DFT results

a mean-field microkinetic model on r²SCAN+rVV10//rev-vdW-DF2 (worse than guessing on published processes) run on Ru thermal ALD process RuCl4/HI/H2 on Ru(0001), doses: 10 Pa for 2 s then 100 Pa for 10 s then 100 Pa for 10 s, with 5 s purges (remark: this model missed its lab check; the precursor may be bound too weakly, as this method favours another spin) finished: lowest temperature of the ALD window (scanned from 50 to 400 °C) = 100 °C, highest temperature of the ALD window (scanned from 50 to 400 °C) = 300 °C
LAK on r²SCAN geometries run on Zn-site-doped ZnO (P63mc, [Zr]/([Zr]+[Zn]) = 6.25%, N_Zr = 2.6×10²¹ cm⁻³), periodic dopants in the neutral charge state, lattice vectors of the r2SCAN-relaxed undoped host, spin-orbit effects omitted (remark: the same calculation in HSE06 missed its lab check) finished: rise of the absorption edge (undoped host with as many electrons in rigid bands) = 2.721 eV, optical effective mass (undoped host with as many electrons in rigid bands) = 0.697 m_e, unscreened plasma energy (undoped host with as many electrons in rigid bands) = 3.24 eV
r2SCAN run on α-MoSi2 (I4/mmm, #139), B-for-Si substitution (remark: not checked against measurements) finished: lowest principal value of the elastic dipole (positive if it expands the crystal) = -9.2 eV, middle principal value of the elastic dipole (positive if it expands the crystal) = -9.2 eV, highest principal value of the elastic dipole (positive if it expands the crystal) = -3.7 eV
r²SCAN+rVV10 run on bare monoclinic HfO2(-111), N atom (in H6NSi2; bonded to 2 Si, and to Hf of the surface) of reacted trisilylamine (split into SiH3 (on O) and H6NSi2 (on Hf)), coverage 0.76 per nm² (remark: other products may be lower) finished: shortest bond length N-Si = 1.70 Å, longest bond length N-Si = 1.71 Å, bond length N-Hf (to the surface) = 2.16 Å, height above the adsorbate-free surface's top heavy atom = 0.9 Å